Relaxed structures from a DFT study of O on N's site at the threading edge (a-type) dislocation in AlN (P63mc)

They can include metastable forms and reference structures, such as a clean host or a free molecule. Learned potentials proposed many of the starting structures, and made any amorphous part.

The defect in the dipole's cell (Al340N339O, charge +1), relaxed in r2SCAN:
680
Lattice="26.4386 0 -0.0002 1.6211 26.9622 -0.0001 0 0 9.9566" pbc="T T T"
Al 18.121 19.387 0.004
Al 23.912 21.788 0.016
Al 16.932 22.155 -0.001
Al 20.045 22.059 0.053
O 23.646 18.788 1.726
N 8.997 9.063 1.818
N 21.061 19.222 1.85
N 18.891 0.211 1.904
N 22.159 0.162 1.901
N 25.445 0.232 1.9
N 2.336 0.397 1.898
N 15.582 0.378 1.903
N 5.667 0.575 1.899
N 12.262 0.569 1.902
N 8.967 0.657 1.901
N 20.55 2.831 1.896
N 23.785 2.829 1.895
N 0.612 2.915 1.896
N 17.302 2.919 1.898
N 3.929 3.08 1.897
N 14.004 3.09 1.9
N 7.294 3.292 1.9
N 10.649 3.301 1.901
N 18.996 5.532 1.892
N 22.177 5.482 1.889
N 25.365 5.512 1.89
N 2.149 5.627 1.894
N 15.789 5.658 1.897
N 5.442 5.841 1.902
N 12.506 5.876 1.905
N 8.987 6.247 1.929
N 20.661 8.195 1.88
N 23.726 8.177 1.879
N 17.621 8.308 1.882
N 26.782 8.259 1.879
N 3.346 8.441 1.876
N 14.639 8.496 1.878
N 6.226 8.731 1.854
N 11.773 8.773 1.853
N 22.205 10.88 1.87
N 25.193 10.92 1.87
N 19.228 10.979 1.874
N 1.704 11.098 1.872
N 16.295 11.18 1.877
N 4.605 11.357 1.868
N 13.392 11.407 1.87
N 7.498 11.617 1.854
N 10.493 11.634 1.854
N 20.746 13.631 1.864
N 23.691 13.571 1.858
N 26.616 13.743 1.865
N 17.845 13.868 1.876
N 3.074 14.012 1.873
N 14.927 14.077 1.876
N 6.001 14.233 1.867
N 8.996 14.317 1.866
N 11.995 14.261 1.869
N 22.239 16.237 1.852
N 25.114 16.346 1.85
N 19.395 16.549 1.871
N 1.537 16.671 1.874
N 16.471 16.756 1.88
N 4.481 16.876 1.873
N 13.515 16.916 1.878
N 7.482 16.985 1.874
N 10.508 16.997 1.875
N 26.309 19.308 1.873
N 18.126 19.416 1.886
N 2.851 19.505 1.877
N 5.899 19.626 1.881
N 15.124 19.563 1.887
N 8.983 19.678 1.882
N 12.067 19.655 1.884
N 23.824 21.729 1.941
N 20.271 21.929 1.9
N 27.291 22.011 1.906
N 16.968 22.132 1.905
N 4.138 22.194 1.894
N 7.361 22.3 1.891
N 10.557 22.326 1.892
N 13.749 22.268 1.896
N 22.123 24.454 1.914
N 25.448 24.491 1.907
N 18.781 24.632 1.907
N 2.365 24.688 1.9
N 15.468 24.827 1.903
N 5.68 24.859 1.897
N 12.201 24.946 1.899
N 8.951 24.957 1.897
Al 22.254 17.964 2.446
Al 25.092 18.08 2.45
Al 18.911 2.027 2.477
Al 22.166 1.976 2.476
Al 25.432 2.04 2.475
Al 2.302 2.195 2.475
Al 15.621 2.183 2.478
Al 5.641 2.38 2.476
Al 12.294 2.38 2.477
Al 8.972 2.475 2.476
Al 20.575 4.632 2.476
Al 23.776 4.629 2.475
Al 0.56 4.711 2.476
Al 17.365 4.721 2.477
Al 3.833 4.87 2.478
Al 14.107 4.886 2.479
Al 7.188 5.082 2.5
Al 10.75 5.1 2.496
Al 19.104 7.329 2.478
Al 22.188 7.277 2.477
Al 25.281 7.307 2.477
Al 1.914 7.418 2.479
Al 16.055 7.454 2.481
Al 4.916 7.608 2.481
Al 13.074 7.644 2.482
Al 7.751 7.918 2.486
Al 10.262 7.947 2.491
Al 20.689 9.984 2.476
Al 23.71 9.963 2.474
Al 26.721 10.049 2.475
Al 17.7 10.104 2.477
Al 3.24 10.237 2.474
Al 14.762 10.298 2.475
Al 6.14 10.509 2.47
Al 11.865 10.548 2.471
Al 9 10.762 2.468
Al 22.204 12.651 2.471
Al 25.199 12.693 2.47
Al 19.231 12.762 2.474
Al 1.703 12.885 2.471
Al 16.317 12.98 2.474
Al 4.607 13.145 2.471
Al 13.403 13.195 2.473
Al 7.519 13.368 2.473
Al 10.483 13.384 2.474
Al 23.706 15.317 2.468
Al 20.732 15.392 2.471
Al 26.636 15.513 2.468
Al 17.86 15.666 2.474
Al 3.078 15.804 2.472
Al 14.94 15.869 2.476
Al 6.012 16.007 2.474
Al 11.99 16.035 2.476
Al 8.998 16.086 2.475
Al 19.503 18.342 2.471
Al 1.446 18.465 2.47
Al 16.568 18.546 2.482
Al 4.415 18.659 2.473
Al 13.565 18.7 2.478
Al 7.456 18.765 2.474
Al 10.518 18.777 2.475
Al 21.862 20.911 2.457
Al 25.711 21.036 2.462
Al 18.509 21.166 2.498
Al 2.568 21.273 2.469
Al 15.305 21.343 2.481
Al 5.785 21.407 2.472
Al 12.132 21.44 2.476
Al 8.966 21.463 2.474
Al 23.797 23.592 2.468
Al 20.407 23.741 2.495
Al 27.181 23.803 2.474
Al 17.069 23.925 2.484
Al 4.067 23.981 2.474
Al 7.337 24.09 2.474
Al 10.571 24.118 2.476
Al 13.803 24.061 2.478
Al 22.141 26.293 2.478
Al 25.434 26.319 2.474
Al 18.822 26.445 2.482
Al 2.328 26.486 2.475
Al 15.503 26.63 2.478
Al 5.657 26.656 2.474
Al 8.952 26.759 2.474
Al 12.217 26.75 2.476
N 7.719 7.833 4.34
N 10.293 7.849 4.341
N 9.002 10.732 4.326
N 7.528 13.349 4.349
N 23.711 15.314 4.341
N 20.72 15.377 4.346
N 22.253 17.949 4.294
N 25.056 18.105 4.313
N 18.909 2.043 4.388
N 22.166 1.993 4.387
N 25.434 2.064 4.385
N 2.303 2.224 4.386
N 15.62 2.203 4.389
N 5.646 2.408 4.39
N 12.292 2.402 4.392
N 8.973 2.497 4.391
N 20.577 4.643 4.38
N 23.776 4.642 4.379
N 0.557 4.729 4.38
N 17.37 4.732 4.382
N 3.829 4.893 4.384
N 14.114 4.902 4.387
N 7.208 5.118 4.392
N 10.739 5.127 4.393
N 19.11 7.326 4.37
N 22.189 7.279 4.369
N 25.277 7.309 4.368
N 1.9 7.413 4.366
N 16.072 7.442 4.369
N 4.886 7.585 4.36
N 13.108 7.615 4.362
N 20.687 9.977 4.363
N 23.712 9.96 4.362
N 26.725 10.04 4.362
N 17.695 10.088 4.365
N 3.246 10.22 4.362
N 14.759 10.275 4.365
N 6.145 10.482 4.351
N 11.863 10.517 4.352
N 22.203 12.646 4.355
N 19.219 12.746 4.359
N 25.207 12.686 4.355
N 1.716 12.871 4.359
N 16.304 12.957 4.365
N 4.621 13.125 4.359
N 13.392 13.173 4.362
N 10.477 13.365 4.35
N 26.641 15.51 4.353
N 17.849 15.641 4.364
N 3.087 15.786 4.361
N 14.933 15.851 4.368
N 6.019 15.994 4.36
N 11.984 16.022 4.363
N 8.999 16.076 4.36
N 19.495 18.308 4.355
N 1.436 18.446 4.36
N 16.575 18.535 4.376
N 4.41 18.652 4.369
N 13.569 18.695 4.374
N 7.454 18.763 4.37
N 10.519 18.776 4.371
N 21.949 20.848 4.414
N 25.673 21.033 4.399
N 18.566 21.175 4.408
N 2.547 21.281 4.388
N 15.327 21.35 4.392
N 5.776 21.418 4.382
N 12.14 21.449 4.383
N 8.965 21.473 4.38
N 23.802 23.633 4.394
N 20.419 23.727 4.405
N 27.175 23.827 4.391
N 17.081 23.939 4.397
N 4.063 24.004 4.387
N 7.337 24.11 4.385
N 10.574 24.135 4.385
N 13.808 24.077 4.389
N 22.138 26.307 4.396
N 25.437 26.346 4.391
N 2.329 26.516 4.388
N 18.824 26.458 4.395
N 5.659 26.684 4.388
N 15.504 26.651 4.392
N 8.954 26.781 4.388
N 12.218 26.771 4.389
Al 5.432 5.851 4.939
Al 12.52 5.882 4.937
Al 8.992 6.304 4.86
Al 8.999 9.003 4.939
Al 22.229 16.209 4.945
Al 18.886 0.244 4.968
Al 22.162 0.195 4.967
Al 25.455 0.271 4.964
Al 2.343 0.433 4.963
Al 15.576 0.407 4.967
Al 5.671 0.604 4.962
Al 12.258 0.594 4.964
Al 8.967 0.68 4.961
Al 0.616 2.944 4.961
Al 17.3 2.944 4.963
Al 20.55 2.853 4.964
Al 23.788 2.854 4.963
Al 3.932 3.11 4.959
Al 14.003 3.115 4.96
Al 7.296 3.322 4.953
Al 10.648 3.327 4.953
Al 19 5.542 4.96
Al 22.178 5.494 4.961
Al 25.363 5.526 4.959
Al 2.141 5.641 4.955
Al 15.799 5.668 4.955
Al 20.661 8.192 4.963
Al 23.726 8.176 4.962
Al 17.623 8.298 4.963
Al 26.781 8.254 4.962
Al 3.342 8.427 4.962
Al 14.645 8.477 4.963
Al 6.231 8.697 4.952
Al 11.769 8.734 4.953
Al 22.203 10.869 4.963
Al 25.2 10.908 4.962
Al 19.219 10.961 4.964
Al 1.716 11.079 4.962
Al 16.283 11.155 4.963
Al 4.621 11.331 4.959
Al 13.379 11.38 4.961
Al 7.513 11.587 4.957
Al 10.484 11.603 4.958
Al 20.734 13.608 4.963
Al 23.697 13.555 4.963
Al 26.632 13.724 4.962
Al 17.825 13.838 4.963
Al 3.096 13.985 4.96
Al 14.91 14.051 4.964
Al 6.018 14.21 4.961
Al 11.981 14.239 4.963
Al 8.998 14.299 4.961
Al 25.12 16.33 4.962
Al 19.372 16.508 4.966
Al 1.558 16.643 4.962
Al 16.458 16.73 4.97
Al 4.494 16.857 4.965
Al 13.505 16.899 4.968
Al 7.487 16.973 4.965
Al 10.505 16.986 4.966
Al 23.599 18.85 5.046
Al 21.023 19.148 4.985
Al 26.323 19.284 4.966
Al 18.132 19.389 4.981
Al 2.848 19.492 4.971
Al 5.898 19.624 4.968
Al 15.126 19.552 4.975
Al 8.982 19.678 4.967
Al 12.067 19.652 4.97
Al 23.91 21.846 4.976
Al 20.296 21.94 5.048
Al 27.304 22.045 4.974
Al 16.975 22.146 4.983
Al 4.14 22.213 4.968
Al 7.362 22.315 4.966
Al 10.558 22.338 4.967
Al 13.751 22.28 4.971
Al 22.124 24.496 4.977
Al 25.467 24.546 4.971
Al 2.375 24.725 4.968
Al 18.777 24.658 4.982
Al 5.685 24.887 4.966
Al 15.464 24.85 4.971
Al 8.954 24.978 4.965
Al 12.199 24.966 4.967
N 6.226 8.731 6.832
N 11.773 8.773 6.832
N 8.997 9.063 6.796
N 22.205 10.881 6.848
N 25.193 10.922 6.848
N 4.605 11.357 6.846
N 13.391 11.406 6.848
N 7.498 11.617 6.832
N 10.493 11.633 6.833
N 20.743 13.625 6.84
N 23.693 13.576 6.836
N 26.61 13.757 6.846
N 3.075 14.012 6.85
N 6 14.232 6.846
N 8.996 14.316 6.844
N 11.994 14.261 6.847
N 22.234 16.218 6.801
N 25.099 16.392 6.833
N 23.572 19.032 6.845
N 26.342 19.311 6.843
N 18.892 0.215 6.883
N 22.159 0.164 6.881
N 25.447 0.236 6.879
N 2.337 0.399 6.876
N 15.582 0.38 6.881
N 5.668 0.576 6.877
N 12.262 0.569 6.88
N 8.968 0.658 6.879
N 20.55 2.832 6.874
N 23.785 2.83 6.873
N 0.613 2.916 6.874
N 17.303 2.92 6.877
N 3.93 3.081 6.875
N 14.004 3.091 6.877
N 7.294 3.292 6.878
N 10.649 3.301 6.88
N 18.996 5.532 6.87
N 22.177 5.482 6.867
N 25.365 5.513 6.868
N 2.149 5.628 6.873
N 15.789 5.658 6.875
N 5.442 5.841 6.881
N 12.506 5.876 6.883
N 8.987 6.247 6.908
N 20.661 8.196 6.858
N 23.726 8.178 6.857
N 17.621 8.307 6.86
N 26.782 8.26 6.857
N 3.345 8.443 6.855
N 14.639 8.496 6.857
N 19.228 10.977 6.851
N 1.702 11.102 6.851
N 16.294 11.178 6.855
N 17.841 13.864 6.855
N 14.926 14.076 6.854
N 19.383 16.536 6.857
N 1.541 16.67 6.85
N 16.466 16.753 6.859
N 4.481 16.874 6.852
N 13.512 16.916 6.856
N 7.481 16.984 6.852
N 10.507 16.997 6.853
N 21.01 19.171 6.856
N 18.108 19.412 6.864
N 2.859 19.504 6.857
N 5.902 19.626 6.859
N 15.116 19.562 6.865
N 8.983 19.678 6.86
N 12.065 19.655 6.862
N 23.923 21.787 6.873
N 20.251 21.917 6.917
N 27.308 22.02 6.877
N 16.967 22.129 6.886
N 4.142 22.195 6.871
N 7.362 22.301 6.869
N 10.557 22.326 6.87
N 13.749 22.268 6.874
N 22.129 24.456 6.896
N 25.456 24.505 6.889
N 18.782 24.638 6.893
N 2.369 24.691 6.878
N 15.469 24.827 6.882
N 5.681 24.86 6.875
N 12.202 24.946 6.877
N 8.952 24.957 6.875
Al 6.14 10.509 7.448
Al 11.865 10.547 7.449
Al 9 10.762 7.447
Al 22.205 12.653 7.449
Al 25.198 12.696 7.449
Al 1.699 12.892 7.449
Al 4.606 13.145 7.449
Al 23.705 15.326 7.444
Al 20.729 15.384 7.447
Al 26.623 15.536 7.447
Al 22.225 17.921 7.443
Al 22.387 20.577 7.39
Al 25.742 21.039 7.434
Al 18.552 21.177 7.427
Al 2.575 21.273 7.447
Al 5.787 21.407 7.45
Al 20.41 23.69 7.447
Al 18.911 2.027 7.455
Al 22.165 1.977 7.454
Al 25.433 2.042 7.454
Al 2.302 2.196 7.454
Al 15.62 2.184 7.454
Al 5.642 2.381 7.454
Al 12.294 2.38 7.454
Al 8.972 2.475 7.454
Al 20.575 4.633 7.454
Al 23.776 4.629 7.454
Al 0.561 4.712 7.454
Al 17.365 4.721 7.455
Al 3.833 4.871 7.457
Al 14.107 4.886 7.457
Al 7.188 5.083 7.479
Al 10.749 5.1 7.474
Al 19.104 7.329 7.456
Al 22.189 7.278 7.455
Al 25.281 7.308 7.455
Al 1.913 7.419 7.457
Al 16.055 7.454 7.459
Al 4.916 7.609 7.46
Al 13.074 7.644 7.46
Al 7.751 7.918 7.464
Al 10.262 7.947 7.469
Al 20.689 9.984 7.453
Al 23.711 9.964 7.452
Al 17.699 10.102 7.455
Al 26.72 10.051 7.453
Al 3.239 10.239 7.452
Al 14.761 10.297 7.454
Al 19.229 12.759 7.452
Al 16.315 12.977 7.453
Al 13.402 13.194 7.452
Al 7.519 13.368 7.452
Al 10.482 13.384 7.452
Al 17.852 15.659 7.454
Al 3.077 15.803 7.451
Al 14.937 15.868 7.454
Al 6.012 16.006 7.453
Al 11.988 16.034 7.454
Al 8.998 16.086 7.453
Al 25.055 18.152 7.453
Al 19.48 18.336 7.453
Al 1.451 18.461 7.451
Al 16.56 18.547 7.458
Al 4.419 18.658 7.453
Al 13.562 18.7 7.456
Al 7.457 18.765 7.452
Al 10.517 18.777 7.454
Al 15.308 21.343 7.45
Al 12.132 21.44 7.453
Al 8.966 21.463 7.452
Al 23.804 23.604 7.455
Al 27.186 23.808 7.453
Al 17.075 23.922 7.453
Al 4.068 23.982 7.452
Al 7.338 24.091 7.452
Al 10.572 24.118 7.453
Al 13.804 24.061 7.455
Al 22.138 26.289 7.455
Al 25.436 26.325 7.455
Al 18.824 26.444 7.452
Al 2.33 26.489 7.454
Al 15.505 26.63 7.454
Al 5.657 26.657 7.452
Al 8.952 26.759 7.452
Al 12.218 26.75 7.453
N 19.11 7.325 9.348
N 22.189 7.278 9.348
N 25.277 7.308 9.347
N 1.9 7.413 9.345
N 16.071 7.442 9.347
N 4.886 7.585 9.338
N 13.108 7.615 9.34
N 7.719 7.833 9.318
N 10.293 7.849 9.32
N 20.687 9.975 9.341
N 23.712 9.958 9.34
N 26.726 10.039 9.34
N 17.694 10.086 9.343
N 3.245 10.221 9.34
N 14.758 10.275 9.343
N 6.145 10.482 9.33
N 11.863 10.518 9.33
N 9.002 10.732 9.304
N 22.203 12.64 9.333
N 19.215 12.739 9.338
N 25.21 12.681 9.332
N 1.715 12.873 9.337
N 16.304 12.957 9.344
N 4.62 13.125 9.337
N 13.391 13.173 9.34
N 7.528 13.349 9.328
N 10.477 13.364 9.329
N 23.713 15.3 9.318
N 20.715 15.356 9.326
N 26.633 15.517 9.329
N 17.848 15.642 9.345
N 3.084 15.786 9.341
N 14.932 15.851 9.346
N 6.018 15.993 9.339
N 11.983 16.021 9.341
N 8.998 16.076 9.338
N 22.228 17.86 9.296
N 25.047 18.122 9.315
N 19.487 18.319 9.344
N 1.437 18.446 9.345
N 4.411 18.652 9.348
N 7.454 18.763 9.348
N 10.517 18.775 9.349
N 18.911 2.044 9.367
N 22.166 1.991 9.365
N 25.434 2.062 9.364
N 2.303 2.223 9.364
N 15.619 2.209 9.367
N 5.646 2.408 9.369
N 12.291 2.404 9.37
N 8.973 2.498 9.37
N 20.577 4.643 9.358
N 23.776 4.641 9.357
N 0.557 4.729 9.358
N 17.37 4.733 9.36
N 3.829 4.893 9.363
N 14.113 4.904 9.365
N 7.208 5.118 9.37
N 10.739 5.128 9.371
N 16.569 18.535 9.356
N 13.566 18.693 9.353
N 22.472 20.561 9.374
N 25.713 21.042 9.383
N 18.518 21.178 9.379
N 2.555 21.283 9.367
N 15.312 21.349 9.367
N 5.778 21.418 9.36
N 12.136 21.448 9.361
N 8.964 21.472 9.358
N 23.799 23.605 9.387
N 20.4 23.748 9.38
N 27.18 23.827 9.371
N 17.073 23.944 9.375
N 4.064 24.004 9.365
N 7.337 24.111 9.363
N 10.573 24.135 9.363
N 13.805 24.078 9.367
N 22.137 26.301 9.376
N 25.436 26.34 9.372
N 2.33 26.516 9.367
N 18.819 26.477 9.37
N 5.659 26.685 9.366
N 15.502 26.655 9.37
N 8.954 26.782 9.366
N 12.217 26.772 9.367
Al 8.992 6.305 9.838
Al 18.888 0.247 9.945
Al 22.162 0.192 9.944
Al 25.454 0.268 9.942
Al 2.343 0.433 9.942
Al 15.571 0.417 9.945
Al 5.671 0.604 9.94
Al 12.256 0.596 9.942
Al 8.967 0.68 9.94
Al 0.616 2.943 9.939
Al 17.301 2.945 9.941
Al 20.551 2.854 9.942
Al 23.788 2.853 9.941
Al 3.931 3.11 9.937
Al 14.001 3.118 9.938
Al 7.296 3.322 9.931
Al 10.647 3.328 9.931
Al 19 5.542 9.938
Al 22.178 5.493 9.939
Al 25.363 5.525 9.937
Al 2.141 5.64 9.933
Al 15.799 5.668 9.934
Al 5.432 5.851 9.917
Al 12.52 5.883 9.916
Al 20.661 8.191 9.941
Al 23.726 8.175 9.94
Al 17.623 8.297 9.941
Al 26.781 8.253 9.94
Al 3.341 8.428 9.94
Al 14.645 8.477 9.941
Al 6.231 8.697 9.931
Al 11.769 8.734 9.932
Al 8.999 9.003 9.917
Al 22.203 10.866 9.941
Al 25.201 10.905 9.941
Al 19.218 10.958 9.942
Al 1.715 11.08 9.939
Al 16.283 11.155 9.941
Al 4.621 11.332 9.937
Al 13.379 11.38 9.94
Al 7.512 11.587 9.936
Al 10.483 11.603 9.937
Al 23.699 13.547 9.939
Al 20.73 13.596 9.942
Al 26.629 13.729 9.936
Al 17.826 13.837 9.941
Al 3.095 13.986 9.939
Al 14.91 14.051 9.943
Al 6.018 14.21 9.94
Al 11.981 14.239 9.942
Al 8.998 14.299 9.939
Al 22.229 16.171 9.947
Al 25.107 16.347 9.931
Al 19.379 16.505 9.937
Al 1.552 16.643 9.94
Al 16.457 16.729 9.947
Al 4.492 16.857 9.943
Al 13.504 16.898 9.947
Al 7.486 16.973 9.943
Al 10.504 16.986 9.944
Al 23.539 18.961 9.874
Al 21.054 19.111 9.925
Al 26.32 19.287 9.943
Al 2.849 19.493 9.946
Al 5.899 19.624 9.946
Al 8.982 19.678 9.946
Al 12.064 19.652 9.948
Al 4.142 22.214 9.947
Al 7.362 22.315 9.945
Al 10.555 22.338 9.946
Al 13.741 22.281 9.949
Al 25.463 24.534 9.945
Al 2.375 24.724 9.946
Al 18.751 24.698 9.95
Al 5.685 24.888 9.944
Al 15.457 24.857 9.948
Al 8.953 24.978 9.943
Al 12.197 24.968 9.945
Al 15.119 19.551 9.953
Al 27.307 22.041 9.951
Al 22.129 24.488 9.952
